| Crystal | Space group | Functional | Result | experiment |
|---|---|---|---|---|
| ZnSc2CrO6 | Ibca | r2SCAN+U | mass per unit volume 4.58 g cm⁻³; formation energy ΔEcp relative to the most competing phases 104 meV/atom | - |
| Ca2 O5 Ru1 | P2_1/c | r2SCAN+rVV10 | mass per unit volume 4.39 g cm⁻³; formation energy ΔEcp relative to the most competing phases 37 meV/atom; cohesive energy 5.40 eV atom⁻¹ | - |
| C1 Fe4 | P6_122 | r²SCAN | mass per unit volume 7.36 g cm⁻³; formation energy ΔEcp relative to the most competing phases 153 meV/atom; cohesive energy 5.10 eV atom⁻¹; DOS at EF 0.66 per eV per atom | - |
| Al2RuVO6 | C2 | r2SCAN+U | mass per unit volume 5.40 g cm⁻³; formation energy ΔEcp relative to the most competing phases 50 meV/atom; DOS at EF 0.11 per eV per atom | - |
| Au2 Mo1 O4 | P2/c | r²SCAN | mass per unit volume 9.30 g cm⁻³; cohesive energy 4.57 eV atom⁻¹ | - |
| Mo3 N4 | Pbcn | r²SCAN | mass per unit volume 7.52 g cm⁻³; cohesive energy 5.70 eV atom⁻¹; DOS at EF 0.02 per eV per atom | - |
| B5 Be4 H24 Li1 | I-4 | r²SCAN | mass per unit volume 0.59 g cm⁻³; formation energy ΔEcp relative to the most competing phases 33 meV/atom; cohesive energy 3.19 eV atom⁻¹ | - |
| Na2 Se8 Ti5 | C2/m | r²SCAN | mass per unit volume 4.83 g cm⁻³; formation energy ΔEcp relative to the most competing phases 48 meV/atom; cohesive energy 4.39 eV atom⁻¹; DOS at EF 0.33 per eV per atom | - |
| Fe1 Ta2 Te6 | C2/m | r2SCAN+rVV10 | mass per unit volume 8.07 g cm⁻³; formation energy ΔEcp relative to the most competing phases 16 meV/atom; cohesive energy 4.38 eV atom⁻¹; DOS at EF 0.26 per eV per atom | - |
| O5 Ti1 Y2 | P2_1/c | r²SCAN | mass per unit volume 5.16 g cm⁻³; cohesive energy 7.08 eV atom⁻¹ | - |
| C1 Pt3 | P-3 | r²SCAN | mass per unit volume 17.51 g cm⁻³; formation energy ΔEcp relative to the most competing phases 66 meV/atom; cohesive energy 6.10 eV atom⁻¹; DOS at EF 1.28 per eV per atom | - |
| Fe3 Ru1 Sc1 Sn4 Zr3 | Pm | r²SCAN | mass per unit volume 7.60 g cm⁻³; cohesive energy 4.89 eV atom⁻¹; DOS at EF 0.395 per eV per atom | - |
| Fe1 Hf1 Mn1 N3 | C2/m | r²SCAN | mass per unit volume 8.50 g cm⁻³; formation energy ΔEcp relative to the most competing phases 107 meV/atom; cohesive energy 5.62 eV atom⁻¹ | - |
| CaAg2HfO4 | P2 | r²SCAN | mass per unit volume 6.75 g cm⁻³; formation energy ΔEcp relative to the most competing phases 22 meV/atom; cohesive energy 5.51 eV atom⁻¹ | - |
| Fe2 O9 W2 | P2_1/m | r²SCAN | mass per unit volume 5.72 g cm⁻³; formation energy ΔEcp relative to the most competing phases 123 meV/atom; cohesive energy 5.86 eV atom⁻¹ | - |
| Ba3MoOSe4 | P-1 | r²SCAN | mass per unit volume 5.03 g cm⁻³; formation energy ΔEcp relative to the most competing phases 79 meV/atom; cohesive energy 4.74 eV atom⁻¹; DOS at EF 0.06 per eV per atom | - |
| Au3 Mo3 O15 Ru2 | P3 | r²SCAN | mass per unit volume 7.50 g cm⁻³; cohesive energy 4.91 eV atom⁻¹ | - |
| C1 Fe2 N1 | P-42m | r²SCAN | mass per unit volume 5.35 g cm⁻³; formation energy ΔEcp relative to the most competing phases 731 meV/atom; cohesive energy 4.79 eV atom⁻¹; DOS at EF 0.16 per eV per atom | - |
| B1 W6 | Cmcm | r²SCAN | mass per unit volume 18.45 g cm⁻³; formation energy ΔEcp relative to the most competing phases 9 meV/atom; cohesive energy 7.82 eV atom⁻¹; DOS at EF 0.36 per eV per atom | - |
| Ba1 Co2 Ge1 O6 | C2/m | r2SCAN+U | mass per unit volume 5.54 g cm⁻³; formation energy ΔEcp relative to the most competing phases 77 meV/atom | - |
| Co1 Pd4 Sb2 | P6_3cm | r2SCAN+rVV10 | mass per unit volume 10.52 g cm⁻³; formation energy ΔEcp relative to the most competing phases 95 meV/atom; cohesive energy 4.35 eV atom⁻¹; DOS at EF 0.37 per eV per atom | - |
| Cs1 F22 Fe3 Ti3 | P1 | r2SCAN+U | mass per unit volume 2.42 g cm⁻³; formation energy ΔEcp relative to the most competing phases 30 meV/atom | - |
| Co2 Pd13 Ti5 | P4/m | r²SCAN | mass per unit volume 10.04 g cm⁻³; formation energy ΔEcp relative to the most competing phases 36 meV/atom; cohesive energy 4.87 eV atom⁻¹; DOS at EF 0.35 per eV per atom | - |
| Cu1 Sn1 V2 | P2_1/m | r²SCAN | mass per unit volume 7.81 g cm⁻³; formation energy ΔEcp relative to the most competing phases 65 meV/atom; cohesive energy 4.19 eV atom⁻¹; DOS at EF 0.50 per eV per atom | - |
| Ni3 P3 V1 | Pmn2_1 | r2SCAN+rVV10 | mass per unit volume 6.23 g cm⁻³; formation energy ΔEcp relative to the most competing phases 77 meV/atom; cohesive energy 4.90 eV atom⁻¹; DOS at EF 0.49 per eV per atom | - |
| Co2GaB | C2/m | r²SCAN | mass per unit volume 8.34 g cm⁻³; formation energy ΔEcp relative to the most competing phases 68 meV/atom; cohesive energy 4.79 eV atom⁻¹; DOS at EF 0.35 per eV per atom | - |
| Se3 Ta2 | P2_1/m | r2SCAN+rVV10 | mass per unit volume 9.97 g cm⁻³; cohesive energy 5.83 eV atom⁻¹; DOS at EF 0.376 per eV per atom | density 10.04 g/cm³ (Mo2S3 type, X-ray density, X-ray diffraction) |
| willemite-II Si3N4 | I-43d | r²SCAN | mass per unit volume 3.48 g cm⁻³; formation energy ΔEcp relative to the most competing phases 100 meV/atom; cohesive energy 5.92 eV atom⁻¹ | Si3N4 (hexagonal): density 3180 kg/m³, cohesive energy 5.93 eV per atom (atomization energy from thermochemical data at 298 K) |
| ordered Sc0.5In0.5N | R-3m | r²SCAN | mass per unit volume 6.50 g cm⁻³; formation energy ΔEcp relative to the most competing phases 117 meV/atom; cohesive energy 5.02 eV atom⁻¹ | - |
| Ni1 Te4 Ti1 | P2/m | r2SCAN+rVV10 | mass per unit volume 6.66 g cm⁻³; formation energy ΔEcp relative to the most competing phases 139 meV/atom; cohesive energy 3.71 eV atom⁻¹; DOS at EF 0.61 per eV per atom | - |
| Ba1 N4 Ti3 | P4/nmm | r²SCAN | mass per unit volume 5.37 g cm⁻³; formation energy ΔEcp relative to the most competing phases 139 meV/atom; cohesive energy 6.00 eV atom⁻¹; DOS at EF 0.37 per eV per atom | - |
| MgMn2Te3 | P4/nmm | r2SCAN+rVV10 | mass per unit volume 5.15 g cm⁻³; formation energy ΔEcp relative to the most competing phases 28 meV/atom; cohesive energy 3.40 eV atom⁻¹ | - |